{"formula": "ordered Al1.5Ga0.5O3", "sg": "Pc", "case": "+2% uniaxial strain along [010]", "xc": "PBEsol", "strain energy [meV atom⁻¹]": 3.899, "σ (uniaxial, tension positive) [GPa]": 7.113}
{"formula": "Ge2Si", "sg": "P-3m1", "case": "-1.5% biaxial strain in the (0001) plane", "xc": "r2SCAN", "strain energy [meV atom⁻¹]": 6.649, "mean biaxial stress (tension positive) [GPa]": -3.168}